Simulation summary

DFT-r2SCAN gives Ra2MgPtO6 (radium magnesium platinum oxide) [Fm-3m, cubic] a Curie temperature of 278 K, a magnetic ordering temperature in the mean-field approximation of 353 K, a ΘCW of 353 K and a magnon bandwidth of 126 meV. DFT-r2SCAN predicts that Ca2AgOsO6 (calcium silver osmium oxide) [R3, rhombohedral] has a Curie temperature of 225 K, a magnetic ordering temperature in the mean-field approximation of 298 K, a ΘCW of 298 K and a magnon bandwidth of 220 meV. r2SCAN+U gives MgNi2O4 (magnesium nickel oxide) [Cm, monoclinic] a Curie temperature of 63 K, a magnetic ordering temperature in the mean-field approximation of 100 K, a ΘCW of -49 K and a magnon bandwidth of 70 meV. r2SCAN+U gives MnSbPoO6 [Cc] a Curie temperature of 16 K, a magnetic ordering temperature in the mean-field approximation of 22 K, a ΘCW of 22 K, a magnon bandwidth of 5.1 meV, a magnon stiffness constant D of 14 meV Å² and an exchange stiffness constant of 0.19 pJ/m.